r²SCAN + Boltzmann transport gives fcc Al(111) with 8.1 O atoms per nm², deposited at random and annealed (mean of 2 samples, 111 Å² surface cell) (remark: this method missed its lab check) a diffuseness 1 - p of electron scattering (share of drift momentum lost, 0 if specular) of 0.913 and an added resistivity times thickness per surface of a thick film of 8.64 μΩ cm nm.
r²SCAN + Boltzmann transport gives RhSi (MnP-type) (010) plane, no roughness or adsorbates (slab supercell with a 142 Å² surface area per side) (remark: this method missed its lab check on pure metals) a diffuseness 1 - p of electron scattering (share of drift momentum lost, 0 if specular) of 0.730, an added resistivity times thickness per surface of a thick film (averaged over current directions) of 145.47 μΩ cm nm, an added resistivity times thickness per surface of a thick film (current along [100]) of 242.10 μΩ cm nm, an added resistivity times thickness per surface of a thick film (current along [001]) of 48.88 μΩ cm nm, a diffuseness 1 - p of electron scattering (share of drift momentum lost, 0 if specular) (before relaxation) of 0.814 and an added resistivity times thickness per surface of a thick film (if it were fully diffuse) of 199.16 μΩ cm nm.
PBEsol + Boltzmann transport predicts that bcc Mo(110) roughened by 0.5 monolayer of its own atoms on random lattice sites and then with 3.6 Cl atoms per nm², deposited at random and annealed (averaged over 2 independent structures, in-plane cell area 112 Å²) (remark: the same calculation in r2SCAN missed its lab check) has a diffuseness 1 - p of electron scattering (share of drift momentum lost, 0 if specular) of 0.802, an added resistivity times thickness per surface of a thick film (averaged over current directions) of 8.22 μΩ cm nm, an added resistivity times thickness per surface of a thick film (current along [001]) of 9.61 μΩ cm nm and an added resistivity times thickness per surface of a thick film (current along [1-10]) of 6.83 μΩ cm nm.
LAK + Boltzmann transport gives Si3N4/RhAl(110) interface with a thin melt-quenched Si3N4 layer on CsCl-type RhAl (layer coverage 49 nm⁻², mean over 2 configurations, surface supercell area 100 Å²) (remark: the same calculation in r2SCAN missed its lab check on pure metals; a learned potential made the layer; a wider cell would probably scatter more) a diffuseness 1 - p of electron scattering (share of drift momentum lost, 0 if specular) of 0.586, an added resistivity times thickness per surface of a thick film (averaged over current directions) of 17.17 μΩ cm nm, an added resistivity times thickness per surface of a thick film (current along [001]) of 21.24 μΩ cm nm and an added resistivity times thickness per surface of a thick film (current along [1-10]) of 13.22 μΩ cm nm.
r²SCAN + Boltzmann transport predicts that SiO2/RhAl(110) interface with a thin melt-quenched SiO2 layer on CsCl-type RhAl (layer coverage 39 nm⁻², mean over 2 configurations, surface supercell area 100 Å²) (remark: this method missed its lab check on pure metals; a learned potential made the layer; a wider cell would probably scatter more) has a diffuseness 1 - p of electron scattering (share of drift momentum lost, 0 if specular) of 0.272, an added resistivity times thickness per surface of a thick film (averaged over current directions) of 7.70 μΩ cm nm, an added resistivity times thickness per surface of a thick film (current along [001]) of 8.16 μΩ cm nm and an added resistivity times thickness per surface of a thick film (current along [1-10]) of 7.29 μΩ cm nm.
LAK + Boltzmann transport gives hcp Ru(0001) under a thin melt-quenched Ta layer (layer of 26 atoms per nm², mean of 2 samples, 101 Å² surface cell) (remark: the same calculation in r2SCAN missed its lab check; a learned potential made the layer; so thin a layer can crystallize, which makes the result depend on the cell) a diffuseness 1 - p of electron scattering (share of drift momentum lost, 0 if specular) of 0.635 and an added resistivity times thickness per surface of a thick film of 4.55 μΩ cm nm.
LAK + Boltzmann transport gives Si-terminated fluorite NiSi2(111) under a thin melt-quenched Ru layer (30 atoms/nm² layer, mean of 2 samples, as-cut d12 = 0.78 Å from top layer to next (Ni) layer, surface cell 151 Å²) (remark: the same calculation in r2SCAN missed its lab check on pure metals; a learned potential made the layer; so thin a layer can crystallize, which makes the result depend on the cell) a diffuseness 1 - p of electron scattering (share of drift momentum lost, 0 if specular) of 0.727 and an added resistivity times thickness per surface of a thick film of 22.79 μΩ cm nm.
r²SCAN + Boltzmann transport gives C40 VSi2(10-10)-Si surface, clean and flat (cut with its top layer 0.64 Å above the next (Si) layer, termination variant 1, primitive surface cell) (remark: this method missed its lab check on pure metals) a diffuseness 1 - p of electron scattering (share of drift momentum lost, 0 if specular) of 0.327, an added resistivity times thickness per surface of a thick film (averaged over current directions) of 9.37 μΩ cm nm, an added resistivity times thickness per surface of a thick film (current along [1-210]) of 10.58 μΩ cm nm, an added resistivity times thickness per surface of a thick film (current along [0001]) of 8.16 μΩ cm nm, a diffuseness 1 - p of electron scattering (share of drift momentum lost, 0 if specular) (before relaxation) of 0.294 and an added resistivity times thickness per surface of a thick film (if it were fully diffuse) of 28.61 μΩ cm nm.
r²SCAN + Boltzmann transport gives bcc W(110) with one adsorbed Al atom per cell (114 Å² surface cell) (remark: this method missed its lab check) a diffuseness 1 - p of electron scattering (share of drift momentum lost, 0 if specular) of 0.312, an added resistivity times thickness per surface of a thick film (averaged over current directions) of 4.53 μΩ cm nm, an added resistivity times thickness per surface of a thick film (current along [001]) of 5.76 μΩ cm nm, an added resistivity times thickness per surface of a thick film (current along [1-10]) of 3.31 μΩ cm nm, a diffuse-scattering cross-section per defect of 30.8 Å² and a rise in resistivity times thickness over the clean surface's, scaled to one defect per nm² of 4.48 μΩ cm nm.
r²SCAN + Boltzmann transport predicts that fcc aluminum (111) surface beneath a thin melt-quenched layer of Al2O3 (layer coverage 50 nm⁻², mean over 2 configurations, surface supercell area 111 Å²) (remark: this method missed its lab check; a learned potential made the layer) has a diffuseness 1 - p of electron scattering (share of drift momentum lost, 0 if specular) of 0.822 and an added resistivity times thickness per surface of a thick film of 7.78 μΩ cm nm.
r²SCAN + Boltzmann transport gives O adsorbed on Mo/Si-terminated A15 Mo3Si(100) (one atom per surface cell) (slab supercell with a 95 Å² surface area per side) (remark: this method missed its lab check on pure metals) a diffuseness 1 - p of electron scattering (share of drift momentum lost, 0 if specular) of 0.350, an added resistivity times thickness per surface of a thick film (averaged over current directions) of 6.99 μΩ cm nm, an added resistivity times thickness per surface of a thick film (current along the less resistive of two perpendicular surface axes) of 6.80 μΩ cm nm, an added resistivity times thickness per surface of a thick film (current along the more resistive of two perpendicular surface axes) of 7.16 μΩ cm nm, a diffuse-scattering cross-section per defect of 23.1 Å² and a rise in resistivity times thickness over the clean surface's, scaled to one defect per nm² of 4.62 μΩ cm nm.
r²SCAN + Boltzmann transport gives fcc Rh(110) roughened by a half-monolayer strip of its own atoms between two straight steps (steps about 15.2 Å apart, 82 Å² surface cell) (remark: this method missed its lab check) a diffuseness 1 - p of electron scattering (share of drift momentum lost, 0 if specular) of 0.727, an added resistivity times thickness per surface of a thick film (averaged over current directions) of 4.34 μΩ cm nm, an added resistivity times thickness per surface of a thick film (current along [1-10], parallel to the steps) of 3.04 μΩ cm nm and an added resistivity times thickness per surface of a thick film (current along [001], across the steps) of 5.64 μΩ cm nm.
LAK + Boltzmann transport predicts that Pnma Rh2Si(010) with a flat, clean surface (80 Å² surface cell) (remark: the same calculation in r2SCAN missed its lab check on pure metals) has a diffuseness 1 - p of electron scattering (share of drift momentum lost, 0 if specular) of 0.460, an added resistivity times thickness per surface of a thick film (averaged over current directions) of 11.02 μΩ cm nm, an added resistivity times thickness per surface of a thick film (current along [100]) of 15.84 μΩ cm nm, an added resistivity times thickness per surface of a thick film (current along [001]) of 6.18 μΩ cm nm, a diffuseness 1 - p of electron scattering (share of drift momentum lost, 0 if specular) (before relaxation) of 0.499 and an added resistivity times thickness per surface of a thick film (if it were fully diffuse) of 23.96 μΩ cm nm.
LAK + Boltzmann transport predicts that SiOCH/RuAl(110) interface with a thin melt-quenched SiOCH layer on CsCl-type RuAl (layer coverage 57 nm⁻², mean over 2 configurations, surface supercell area 101 Å²) (remark: the same calculation in r2SCAN missed its lab check on pure metals; a learned potential made the layer) has a diffuseness 1 - p of electron scattering (share of drift momentum lost, 0 if specular) of 0.660, an added resistivity times thickness per surface of a thick film (averaged over current directions) of 7.23 μΩ cm nm, an added resistivity times thickness per surface of a thick film (current along [001]) of 3.30 μΩ cm nm and an added resistivity times thickness per surface of a thick film (current along [1-10]) of 11.17 μΩ cm nm.
LAK + Boltzmann transport gives D019 Al3Y(0001) with one adsorbed F atom per cell (slab supercell with a 137 Å² surface area per side) (remark: the same calculation in r2SCAN missed its lab check on pure metals; includes a change of the whole surface's reconstruction) a diffuseness 1 - p of electron scattering (share of drift momentum lost, 0 if specular) of 0.657, an added resistivity times thickness per surface of a thick film of 37.67 μΩ cm nm, a diffuse-scattering cross-section per defect of 46.8 Å² and a rise in resistivity times thickness over the clean surface's, scaled to one defect per nm² of 26.80 μΩ cm nm.
LAK + Boltzmann transport predicts that fcc Cu(110) with one adsorbed O atom per cell (108 Å² surface cell) (remark: the same calculation in r2SCAN missed its lab check) has a diffuseness 1 - p of electron scattering (share of drift momentum lost, 0 if specular) of 0.398, an added resistivity times thickness per surface of a thick film (averaged over current directions) of 5.24 μΩ cm nm, an added resistivity times thickness per surface of a thick film (current along [1-10]) of 4.50 μΩ cm nm, an added resistivity times thickness per surface of a thick film (current along [001]) of 6.00 μΩ cm nm, a diffuse-scattering cross-section per defect of 31.2 Å² and a rise in resistivity times thickness over the clean surface's, scaled to one defect per nm² of 4.11 μΩ cm nm.
r²SCAN + Boltzmann transport predicts that Al-terminated θ-CuAl2(100) under a thin melt-quenched TiN layer (43 atoms/nm² layer, mean of 2 samples, as-cut d12 = 1.09 Å from top layer to next (Al) layer, surface cell 115 Å²) (remark: this method missed its lab check on pure metals; a learned potential made the layer; the bare face reconstructs in this cell; so thin a layer can crystallize, which makes the result depend on the cell) has a diffuseness 1 - p of electron scattering (share of drift momentum lost, 0 if specular) of 0.833, an added resistivity times thickness per surface of a thick film (averaged over current directions) of 12.16 μΩ cm nm, an added resistivity times thickness per surface of a thick film (current along [001]) of 10.67 μΩ cm nm and an added resistivity times thickness per surface of a thick film (current along [010]) of 13.65 μΩ cm nm.
PBEsol+SOC + Boltzmann transport gives D022 Al3Hf(112) with 7.8 O atoms per nm², deposited at random and annealed (averaged over 2 independent structures, in-plane cell area 116 Å²) (remark: the same calculation in r2SCAN missed its lab check on pure metals) a diffuseness 1 - p of electron scattering (share of drift momentum lost, 0 if specular) of 0.928, an added resistivity times thickness per surface of a thick film (averaged over current directions) of 24.80 μΩ cm nm, an added resistivity times thickness per surface of a thick film (current along [11-1]) of 29.55 μΩ cm nm and an added resistivity times thickness per surface of a thick film (current along [1-10]) of 20.06 μΩ cm nm.
r²SCAN + Boltzmann transport predicts that fcc Cu(111) under a thin melt-quenched Ti layer (layer of 26 atoms per nm², mean of 2 samples, 89 Å² surface cell) (remark: this method missed its lab check; a learned potential made the layer; so thin a layer can crystallize, which makes the result depend on the cell; a lower electronic state was found but not used) has a diffuseness 1 - p of electron scattering (share of drift momentum lost, 0 if specular) of 0.751 and an added resistivity times thickness per surface of a thick film of 8.75 μΩ cm nm.
PBEsol + Boltzmann transport gives S/NiAl(110), CsCl-type substrate, one adsorbed S atom per cell (slab supercell with a 93 Å² surface area per side) (remark: the same calculation in r2SCAN missed its lab check on pure metals) a diffuseness 1 - p of electron scattering (share of drift momentum lost, 0 if specular) of 0.530, an added resistivity times thickness per surface of a thick film (averaged over current directions) of 7.30 μΩ cm nm, an added resistivity times thickness per surface of a thick film (current along [001]) of 6.31 μΩ cm nm, an added resistivity times thickness per surface of a thick film (current along [1-10]) of 8.28 μΩ cm nm, a diffuse-scattering cross-section per defect of 31.4 Å² and a rise in resistivity times thickness over the clean surface's, scaled to one defect per nm² of 4.32 μΩ cm nm.
LAK + Boltzmann transport gives fcc Ir(100) with one adsorbed Ta atom per cell (118 Å² surface cell) (remark: the same calculation in r2SCAN missed its lab check) a diffuseness 1 - p of electron scattering (share of drift momentum lost, 0 if specular) of 0.447, an added resistivity times thickness per surface of a thick film of 3.35 μΩ cm nm, a diffuse-scattering cross-section per defect of 21.4 Å² and a rise in resistivity times thickness over the clean surface's, scaled to one defect per nm² of 1.60 μΩ cm nm.
LAK + Boltzmann transport predicts that Si-terminated C54 TiSi2(010) with 16.0 O atoms per nm², deposited at random and annealed (mean of 2 samples, cut with its top layer 0.72 Å above the next (Ti) layer, 163 Å² surface cell, with a the shortest axis and c the longest) (remark: the same calculation in r2SCAN missed its lab check on pure metals; the bare face reconstructs in this cell) has a diffuseness 1 - p of electron scattering (share of drift momentum lost, 0 if specular) of 0.788, an added resistivity times thickness per surface of a thick film (averaged over current directions) of 15.26 μΩ cm nm, an added resistivity times thickness per surface of a thick film (current along [100]) of 14.68 μΩ cm nm and an added resistivity times thickness per surface of a thick film (current along [001]) of 15.86 μΩ cm nm.
r²SCAN + Boltzmann transport predicts that fcc Ir(111) under a thin melt-quenched SiOCH layer (layer of 55 atoms per nm², mean of 2 samples, 102 Å² surface cell) (remark: this method missed its lab check; a learned potential made the layer) has a diffuseness 1 - p of electron scattering (share of drift momentum lost, 0 if specular) of 0.800 and an added resistivity times thickness per surface of a thick film of 4.69 μΩ cm nm.
PBEsol + Boltzmann transport gives Si-terminated fluorite CoSi2(111) with one adsorbed Ti atom per cell (cut with its top layer 0.77 Å above the next (Co) layer, 147 Å² surface cell) (remark: the same calculation in r2SCAN missed its lab check on pure metals) a diffuseness 1 - p of electron scattering (share of drift momentum lost, 0 if specular) of 0.603, an added resistivity times thickness per surface of a thick film of 11.20 μΩ cm nm, a diffuse-scattering cross-section per defect of 39.4 Å² and a rise in resistivity times thickness over the clean surface's, scaled to one defect per nm² of 7.33 μΩ cm nm.
LAK + Boltzmann transport predicts that Al-terminated CsCl-type RuAl(100) under a thin melt-quenched TiN layer (layer coverage 44 nm⁻², mean over 2 configurations, surface supercell area 142 Å²) (remark: the same calculation in r2SCAN missed its lab check on pure metals; a learned potential made the layer; so thin a layer can crystallize, which makes the result depend on the cell; a wider cell would probably scatter more) has a diffuseness 1 - p of electron scattering (share of drift momentum lost, 0 if specular) of 0.318 and an added resistivity times thickness per surface of a thick film of 2.61 μΩ cm nm.
PBEsol+SOC + Boltzmann transport predicts that pristine Hf-terminated (110) surface of CuAl2-type Hf2Si (termination with the outermost layer 0.87 Å above the (Si) layer beneath it, primitive surface unit cell) (remark: the same calculation in r2SCAN missed its lab check on pure metals) has a diffuseness 1 - p of electron scattering (share of drift momentum lost, 0 if specular) of 0.274, an added resistivity times thickness per surface of a thick film (averaged over current directions) of 8.74 μΩ cm nm, an added resistivity times thickness per surface of a thick film (current along [001]) of 5.32 μΩ cm nm, an added resistivity times thickness per surface of a thick film (current along [1-10]) of 12.13 μΩ cm nm, a diffuseness 1 - p of electron scattering (share of drift momentum lost, 0 if specular) (before relaxation) of 0.260 and an added resistivity times thickness per surface of a thick film (if it were fully diffuse) of 31.90 μΩ cm nm.
r²SCAN + Boltzmann transport gives Mo(100) (A2, bcc) with a thin melt-quenched TaN cap (layer coverage 44 nm⁻², mean over 2 configurations, surface supercell area 159 Å²) (remark: this method missed its lab check; a learned potential made the layer; the bare face reconstructs in this cell) a diffuseness 1 - p of electron scattering (share of drift momentum lost, 0 if specular) of 0.695 and an added resistivity times thickness per surface of a thick film of 8.90 μΩ cm nm.
r²SCAN + Boltzmann transport gives hcp Ru(0001) roughened by a compact island of about half a monolayer of its own atoms (slab supercell with a 101 Å² surface area per side) (remark: this method missed its lab check) a diffuseness 1 - p of electron scattering (share of drift momentum lost, 0 if specular) of 0.713 and an added resistivity times thickness per surface of a thick film of 5.10 μΩ cm nm.
PBEsol + Boltzmann transport gives aluminum-terminated C2/m Al8Mo3(100) with an atomically flat, uncontaminated surface (cut with its top layer 0.37 Å above the next (Al) layer, termination variant 1, primitive surface cell, cell with β = 101°) (remark: the same calculation in r2SCAN missed its lab check on pure metals) a diffuseness 1 - p of electron scattering (share of drift momentum lost, 0 if specular) of 0.118, an added resistivity times thickness per surface of a thick film (averaged over current directions) of 133.18 μΩ cm nm, an added resistivity times thickness per surface of a thick film (current along [010]) of 78.17 μΩ cm nm, an added resistivity times thickness per surface of a thick film (current along [001]) of 185.81 μΩ cm nm, a diffuseness 1 - p of electron scattering (share of drift momentum lost, 0 if specular) (before relaxation) of 0.115 and an added resistivity times thickness per surface of a thick film (if it were fully diffuse) of 1129.89 μΩ cm nm.
LAK + Boltzmann transport predicts that Al-terminated CsCl-type RuAl(100) with 7.7 O atoms per nm², deposited at random and annealed (averaged over 2 independent structures, in-plane cell area 142 Å²) (remark: the same calculation in r2SCAN missed its lab check on pure metals; a wider cell would probably scatter more) has a diffuseness 1 - p of electron scattering (share of drift momentum lost, 0 if specular) of 0.531 and an added resistivity times thickness per surface of a thick film of 4.36 μΩ cm nm.
PBEsol + Boltzmann transport predicts that N/PtAl2(110) (fluorite structure, 1 adatom/cell) (slab supercell with a 148 Å² surface area per side) (remark: the same calculation in r2SCAN missed its lab check on pure metals) has a diffuseness 1 - p of electron scattering (share of drift momentum lost, 0 if specular) of 0.666, an added resistivity times thickness per surface of a thick film (averaged over current directions) of 9.65 μΩ cm nm, an added resistivity times thickness per surface of a thick film (current along [1-10]) of 9.21 μΩ cm nm, an added resistivity times thickness per surface of a thick film (current along [001]) of 10.09 μΩ cm nm, a diffuse-scattering cross-section per defect of 45.6 Å² and a rise in resistivity times thickness over the clean surface's, scaled to one defect per nm² of 6.61 μΩ cm nm.
PBEsol + Boltzmann transport gives Si-terminated MnP-type NiSi(001) with a flat, clean surface (cut with its top layer 0.59 Å above the next (Ni) layer, primitive surface cell) (remark: the same calculation in r2SCAN missed its lab check on pure metals; the bare face reconstructs in a wider cell) a diffuseness 1 - p of electron scattering (share of drift momentum lost, 0 if specular) of 0.235, an added resistivity times thickness per surface of a thick film (averaged over current directions) of 4.07 μΩ cm nm, an added resistivity times thickness per surface of a thick film (current along [010]) of 7.12 μΩ cm nm, an added resistivity times thickness per surface of a thick film (current along [100]) of 1.03 μΩ cm nm, a diffuseness 1 - p of electron scattering (share of drift momentum lost, 0 if specular) (before relaxation) of 0.207 and an added resistivity times thickness per surface of a thick film (if it were fully diffuse) of 17.35 μΩ cm nm.